Calculated properties

Formula	Space group	Theory	Result
triclinic NbTeS$_4$	P$\bar{1}$	r2SCAN + SOC	valence-band spin splitting Δ$_v$ 0.00 meV; linear spin-splitting coefficient for holes 0.00 eV Å; spin splitting of the conduction band 0.00 meV; conduction-band spin-splitting coefficient α 0.00 eV Å
tetragonal NH$_4$BC$_4$N$_4$	I4$_1$/a	r2SCAN + SOC	valence-band spin splitting Δ$_v$ 0.00 meV; linear spin-splitting coefficient for holes 0.00 eV Å; spin splitting of the conduction band 0.00 meV; conduction-band spin-splitting coefficient α 0.00 eV Å
C14H9Cl2N	P-1	r2SCAN + SOC	valence-band spin splitting Δ$_v$ 0.00 meV; linear spin-splitting coefficient for holes 0.00 eV Å; spin splitting of the conduction band 0.00 meV; conduction-band spin-splitting coefficient α 0.00 eV Å
orthorhombic BiLa$_3$O$_4$Cl$_4$	Amm2	r2SCAN + SOC	valence-band spin splitting Δ$_v$ 7 meV; linear spin-splitting coefficient for holes 0.11 eV Å; spin splitting of the conduction band 450 meV; conduction-band spin-splitting coefficient α 1.2 eV Å
triclinic C$_8$H$_7$N$_9$O$_8$	P$\bar{1}$	r2SCAN + SOC	valence-band spin splitting Δ$_v$ 0.00 meV; linear spin-splitting coefficient for holes 0.00 eV Å; spin splitting of the conduction band 0.00 meV; conduction-band spin-splitting coefficient α 0.00 eV Å
orthorhombic germanium selenide (GeSe)	Cmcm	r2SCAN + SOC	valence-band spin splitting Δ$_v$ 0.00 meV; linear spin-splitting coefficient for holes 0.00 eV Å; spin splitting of the conduction band 0.00 meV; conduction-band spin-splitting coefficient α 0.00 eV Å
tetragonal potassium thallium lutetium fluoride (KTl$_2$LuF$_6$)	I4/m	r2SCAN + SOC	valence-band spin splitting Δ$_v$ 0.00 meV; linear spin-splitting coefficient for holes 0.00 eV Å; spin splitting of the conduction band 0.00 meV; conduction-band spin-splitting coefficient α 0.00 eV Å
trigonal rubidium sodium hafnium bromide (RbNaHfBr$_6$)	P$\bar{3}$1c	r2SCAN + SOC	valence-band spin splitting Δ$_v$ 0.00 meV; linear spin-splitting coefficient for holes 0.00 eV Å; spin splitting of the conduction band 0.00 meV; conduction-band spin-splitting coefficient α 0.00 eV Å
C13H11Cl2N3O3	P21	r2SCAN + SOC	valence-band spin splitting Δ$_v$ 0.00 meV; spin splitting of the conduction band 0.00 meV
tetragonal rubidium hexaiodotellurate	-	r2SCAN + SOC	valence-band spin splitting Δ$_v$ 0.00 meV; linear spin-splitting coefficient for holes 0.00 eV Å; spin splitting of the conduction band 0.00 meV; conduction-band spin-splitting coefficient α 0.00 eV Å
monoclinic thallium actinium iodide (TlAcI$_4$)	C2/m	r2SCAN + SOC	valence-band spin splitting Δ$_v$ 0.00 meV; linear spin-splitting coefficient for holes 0.00 eV Å; spin splitting of the conduction band 0.00 meV; conduction-band spin-splitting coefficient α 0.00 eV Å
orthorhombic Na$_2$GeBr$_4$	Pbam	r2SCAN + SOC	valence-band spin splitting Δ$_v$ 0.00 meV; linear spin-splitting coefficient for holes 0.00 eV Å; spin splitting of the conduction band 0.00 meV; conduction-band spin-splitting coefficient α 0.00 eV Å
trigonal rubidium lithium platinum bromide (RbLiPtBr$_6$)	P312	r2SCAN + SOC	valence-band spin splitting Δ$_v$ 170 meV; spin splitting of the conduction band 22 meV
Hg4OF6	P63mc	r2SCAN + SOC	valence-band spin splitting Δ$_v$ 0.00 meV; spin splitting of the conduction band 0.00 meV
CsRbAgBi	P21/m	r2SCAN + SOC	valence-band spin splitting Δ$_v$ 0.00 meV; linear spin-splitting coefficient for holes 0.00 eV Å; spin splitting of the conduction band 0.00 meV; conduction-band spin-splitting coefficient α 0.00 eV Å
Li2MgPt2O6	C2/m	r2SCAN + SOC	valence-band spin splitting Δ$_v$ 0.00 meV; linear spin-splitting coefficient for holes 0.00 eV Å; spin splitting of the conduction band 0.00 meV; conduction-band spin-splitting coefficient α 0.00 eV Å
Rb2HgCl2F2	I4/mmm	r2SCAN + SOC	valence-band spin splitting Δ$_v$ 0.00 meV; linear spin-splitting coefficient for holes 0.00 eV Å; spin splitting of the conduction band 0.00 meV; conduction-band spin-splitting coefficient α 0.00 eV Å
monoclinic cerium silver fluoride (CeAgF$_5$)	C2/c	r2SCAN + SOC	valence-band spin splitting Δ$_v$ 0.00 meV; linear spin-splitting coefficient for holes 0.00 eV Å; spin splitting of the conduction band 0.00 meV; conduction-band spin-splitting coefficient α 0.00 eV Å
hexagonal cesium zinc trifluoride (CsZnF$_3$)	P6$_3$/mmc	r2SCAN + SOC	valence-band spin splitting Δ$_v$ 0.00 meV; linear spin-splitting coefficient for holes 0.00 eV Å; spin splitting of the conduction band 0.00 meV; conduction-band spin-splitting coefficient α 0.00 eV Å
LiAlSi2O6	C2/c	r2SCAN + SOC	valence-band spin splitting Δ$_v$ 0.00 meV; linear spin-splitting coefficient for holes 0.00 eV Å; spin splitting of the conduction band 0.00 meV; conduction-band spin-splitting coefficient α 0.00 eV Å
CsMgAcF6	Imma	r2SCAN + SOC	valence-band spin splitting Δ$_v$ 0.00 meV; linear spin-splitting coefficient for holes 0.00 eV Å; spin splitting of the conduction band 0.00 meV; conduction-band spin-splitting coefficient α 0.00 eV Å
tetragonal thallium gold chloride (Tl$_5$AuCl$_4$)	I4/m	r2SCAN + SOC	valence-band spin splitting Δ$_v$ 0.00 meV; linear spin-splitting coefficient for holes 0.00 eV Å; spin splitting of the conduction band 0.00 meV; conduction-band spin-splitting coefficient α 0.00 eV Å
Li<sub>2</sub>RbP	Pmmn	r2SCAN + SOC	valence-band spin splitting Δ$_v$ 0.00 meV; linear spin-splitting coefficient for holes 0.00 eV Å; spin splitting of the conduction band 0.00 meV; conduction-band spin-splitting coefficient α 0.00 eV Å
orthorhombic rubidium magnesium phosphate (RbMgPO$_4$)	Pnma	r2SCAN + SOC	valence-band spin splitting Δ$_v$ 0.00 meV; linear spin-splitting coefficient for holes 0.00 eV Å; spin splitting of the conduction band 0.00 meV; conduction-band spin-splitting coefficient α 0.00 eV Å
monoclinic potassium barium thorium sulfide (K$_2$BaThS$_4$)	P2/m	r2SCAN + SOC	valence-band spin splitting Δ$_v$ 0.00 meV; linear spin-splitting coefficient for holes 0.00 eV Å; spin splitting of the conduction band 0.00 meV; conduction-band spin-splitting coefficient α 0.00 eV Å
monoclinic Cs$_2$PtC$_2$O$_6$	C2/m	r2SCAN + SOC	valence-band spin splitting Δ$_v$ 0.00 meV; linear spin-splitting coefficient for holes 0.00 eV Å; spin splitting of the conduction band 0.00 meV; conduction-band spin-splitting coefficient α 0.00 eV Å
monoclinic PaAgSiO$_5$	C2/c	r2SCAN + SOC	valence-band spin splitting Δ$_v$ 0.00 meV; linear spin-splitting coefficient for holes 0.00 eV Å; spin splitting of the conduction band 0.00 meV; conduction-band spin-splitting coefficient α 0.00 eV Å
SrCuScSe3	P21/m	r2SCAN + SOC	valence-band spin splitting Δ$_v$ 0.00 meV; linear spin-splitting coefficient for holes 0.00 eV Å; spin splitting of the conduction band 0.00 meV; conduction-band spin-splitting coefficient α 0.00 eV Å
tetragonal rubidium gold iodide (Rb$_2$AuI$_5$)	I4mm	r2SCAN + SOC	valence-band spin splitting Δ$_v$ 25 meV; linear spin-splitting coefficient for holes 0.84 eV Å; spin splitting of the conduction band 0.00 meV; conduction-band spin-splitting coefficient α 0.13 eV Å
tetragonal strontium zinc oxide (SrZnO$_2$)	I$\bar{4}$2d	r2SCAN + SOC	valence-band spin splitting Δ$_v$ 0.00 meV; spin splitting of the conduction band 0.00 meV
K2Ni3Se4	Fmmm	r2SCAN + SOC	valence-band spin splitting Δ$_v$ 0.00 meV; linear spin-splitting coefficient for holes 0.00 eV Å; spin splitting of the conduction band 0.00 meV; conduction-band spin-splitting coefficient α 0.00 eV Å
monoclinic acetonitrile (C$_2$H$_3$N)	P2$_1$/c	r2SCAN + SOC	valence-band spin splitting Δ$_v$ 0.00 meV; linear spin-splitting coefficient for holes 0.00 eV Å; spin splitting of the conduction band 0.00 meV; conduction-band spin-splitting coefficient α 0.00 eV Å